DFT (PBEsol) run on orthorhombic AuSi₄ [Ccce, #68] finished: lattice parameter along the a axis = 5.590 Å, b = 10.14 Å, unit-cell parameter c = 5.638 Å, D_calc = 6.429 g/cm^3, average nearest-neighbour interatomic distance = 2.450 Å, shortest Si–neighbor distance in the first coordination shell = 2.417 Å
PBE+D3(BJ) run on PtTe2 [P-3m1], at 3 GPa finished: lattice parameter along the a axis = 4.025 Å, unit-cell parameter c = 4.959 Å, D_calc = 10.75 g/cm^3, average nearest-neighbour interatomic distance = 2.688 Å, shortest Te–neighbor distance in the first coordination shell = 2.688 Å, distance from tellurium to the furthest atom in its first coordination sphere = 2.688 Å; vs measured: PtTe2 (CdI2 type, P-3m1) at ambient pressure: a = 4.018, c = 5.212 Å; PtTe2 (moncheite, P-3m1) at ambient pressure: density 10.16 g/cm³
PBE+D3(BJ) run on rhombohedral MoSeTe [R3m, #160] finished: lattice parameter along the a axis = 3.388 Å, unit-cell parameter c = 19.59 Å, D_calc = 7.739 g/cm^3, average nearest-neighbour interatomic distance = 2.593 Å, shortest Mo–neighbor distance in the first coordination shell = 2.536 Å, distance from molybdenum to the furthest atom in its first coordination sphere = 2.707 Å
DFT (LDA) run on InGaS3 [Cm] finished: lattice parameter along the a axis = 15.54 Å, b = 3.719 Å, unit-cell parameter c = 7.221 Å, D_calc = 4.572 g/cm^3, average nearest-neighbour interatomic distance = 2.378 Å, β (conventional cell) = 102.1 degrees
DFT (PBE) run on cubic RuFeNiAl [F4̄3m, #216], uniaxial strain ε = +0.8% along [111] finished: lattice parameter along the a axis = 5.889 Å, D_calc = 7.889 g/cm^3, average nearest-neighbour interatomic distance = 2.544 Å, shortest Al–neighbor distance in the first coordination shell = 2.543 Å, distance from aluminum to the furthest atom in its first coordination sphere = 2.571 Å, average transverse strain = -0.188 %
rev-vdW-DF2 run on tetragonal CdTeMoO₆ [P4̄2₁m, #113], -2.4% equibiaxial strain in (001) finished: lattice parameter along the a axis = 5.174 Å, unit-cell parameter c = 9.222 Å, D_calc = 5.812 g/cm^3, average nearest-neighbour interatomic distance = 1.877 Å, shortest Mo–neighbor distance in the first coordination shell = 1.732 Å, distance from molybdenum to the furthest atom in its first coordination sphere = 1.854 Å; vs measured: unstrained CdTeMoO6 (tetragonal, P-421m): a = 5.286 Å, density 5.59 g/cm³ (directly measured density)
DFT (PBEsol) run on tetragonal CdHfAs₂O₈ [I4̄m2, #119] finished: lattice parameter along the a axis = 6.882 Å, unit-cell parameter c = 6.165 Å, D_calc = 6.469 g/cm^3, average nearest-neighbour interatomic distance = 1.793 Å, shortest O–neighbor distance in the first coordination shell = 1.710 Å, distance from oxygen to the furthest atom in its first coordination sphere = 1.713 Å
DFT (PBE) run on GeSi3 [R3m], at 0.5 GPa finished: lattice parameter along the a axis = 3.912 Å, unit-cell parameter c = 19.15 Å, D_calc = 3.079 g/cm^3, average nearest-neighbour interatomic distance = 2.379 Å, shortest Si–neighbor distance in the first coordination shell = 2.362 Å, distance from silicon to the furthest atom in its first coordination sphere = 2.427 Å
DFT (PBE) run on Li8MgCo4Hg3 [P-42m] finished: lattice parameter along the a axis = 5.816 Å, unit-cell parameter c = 7.178 Å
DFT (PBE) run on PtNi3Si4 [Pmc21], +1.5% biaxial strain in the (001) plane finished: lattice parameter along the a axis = 3.461 Å, b = 11.70 Å, unit-cell parameter c = 5.221 Å, D_calc = 7.593 g/cm^3, average nearest-neighbour interatomic distance = 2.328 Å, shortest Pt–neighbor distance in the first coordination shell = 2.391 Å
DFT (PBEsol) run on Hg2MgSTe2 [Imm2], -1% uniaxial strain along [100] finished: lattice parameter along the a axis = 4.422 Å, b = 4.475 Å, unit-cell parameter c = 18.45 Å, D_calc = 6.484 g/cm^3, average nearest-neighbour interatomic distance = 2.656 Å, shortest Hg–neighbor distance in the first coordination shell = 2.621 Å
DFT (r2SCAN) run on tetragonal NbH [I4/mmm, #139], +1.5% equibiaxial strain in (001) finished: lattice parameter along the a axis = 3.256 Å, unit-cell parameter c = 3.867 Å, D_calc = 7.609 g/cm^3, average nearest-neighbour interatomic distance = 1.933 Å, shortest H–neighbor distance in the first coordination shell = 1.933 Å, distance from hydrogen to the furthest atom in its first coordination sphere = 1.933 Å; vs measured: unstrained NbH (phase not stated): density 7.6 g/cm³
DFT (PBEsol) run on WMoO6 [P21/m] finished: lattice parameter along the a axis = 3.963 Å, b = 5.302 Å, unit-cell parameter c = 10.61 Å, D_calc = 5.597 g/cm^3, average nearest-neighbour interatomic distance = 1.818 Å, β (conventional cell) = 90.01 degrees
DFT (PBE) run on tetragonal Ba₂ZrTiO₆ [P4mm, #99], initial symmetry P4mm finished: lattice parameter along the a axis = 5.797 Å, unit-cell parameter c = 4.235 Å, D_calc = 5.947 g/cm^3, average nearest-neighbour interatomic distance = 2.154 Å, closest interatomic contact involving titanium = 1.806 Å
DFT (PBEsol) run on orthorhombic PtCu₃Al₈ [C222, #21], -1.5% equibiaxial strain in (001) finished: lattice parameter along the a axis = 4.834 Å, b = 8.355 Å, unit-cell parameter c = 8.696 Å, D_calc = 5.688 g/cm^3, average nearest-neighbour interatomic distance = 2.514 Å, shortest Pt–neighbor distance in the first coordination shell = 2.417 Å
DFT (PBE) run on tetragonal InGaSeTe [P4/mmm, #123] finished: lattice parameter along the a axis = 4.282 Å, unit-cell parameter c = 5.797 Å, D_calc = 6.109 g/cm^3, average nearest-neighbour interatomic distance = 2.898 Å